## Bi2Te2S [R-3m], sheet, 2 layers
LDA results
ionization potential: 5.33 eV

## HfSn3O8 [P2/m], substitutional N impurity at the O site (NO) (site 3 of 4), doped with 12.5% nitrogen
r2SCAN results
net spin moment of the cell: 1 μB
largest spin moment on one atom: 0.622 μB

## VW2NbS8 [Pmm2], neutral vanadium on the W site (site 2 of 2), 24-atom simulation cell, with respect to the elemental phases
PBE results
remark: doubtful: it includes the strain energy of another functional's geometry
defect formation energy: -0.14 eV

## AuCu2Sn [Ama2], (100) facet, 8.7 Å thin film
PBEsol results
mean distance to the nearest neighbour: 2.623 Å
distance between the film's outermost nuclei: 6.879 Å
shortest distance between two atoms: 2.534 Å

## TiTaRu2 [P4/mmm], (110) facet, 8.7 Å thin film
RPBE results
remark: doubtful
density of states within about 0.2 eV of the Fermi level: 0.713 states/eV per atom

## AlVC2 [P3m1], (11-20) surface, 5.1 Å film
PBE results
density of states within about 0.2 eV of the Fermi level: 0.392 states/eV per atom

## GeBiSbTe4 [R3m], nanosheet, 1L nanosheet
MS2 results
remark: doubtful
electron affinity: 4.18 eV

## SnMoS4 [P-6m2], substitutional Ta impurity at the Mo site (TaMo), on 1 of 4 sublattice sites
PBE results
remark: doubtful: it includes the strain energy of another functional's geometry
substitution energy: -1.26 eV

## CaZn2As2 [P-3m1], (11-20) facet, 8.4 Å thin film
HSE06@PBE results
calculated band gap: 1.54 eV

## Ga5AlAs6 [P3m1]
PBEsol results
calculated widest gap near the Fermi level: 0.208 eV
calculated gap between filled and empty levels: 0.208 eV

## ordered Sn0.25Si0.75O2 [Immm], neutral vacant Si site (VSi) (site 1 of 2), 36-atom simulation cell, with respect to the elemental phases
MACE-MPA-0 (machine-learned potential) results
defect formation energy: 12.96 eV

## ScB2, (11-20) film, about 11 Å thick
r2SCAN results
density of states within about 0.2 eV of the Fermi level: 0.340 states/eV per atom

## Fe, (001) film, about 13 Å thick
WC results
density of states within about 0.2 eV of the Fermi level: 1.091 states/eV per atom
spin polarisation near the Fermi level: -5.71 %
largest spin moment on one atom: 3.093 μB

## GeHfO4 [P63mc]
PBE results
energy of formation: -2.49 eV per atom

## In3Ga2AlP6 [C2], (100) surface, 12.0 Å film
HSE06@PBE results
electron affinity: 3.90 eV

## PdNiGe2 [Pmc2_1]
r2SCAN results
density of states within about 0.2 eV of the Fermi level: 0.240 states/eV per atom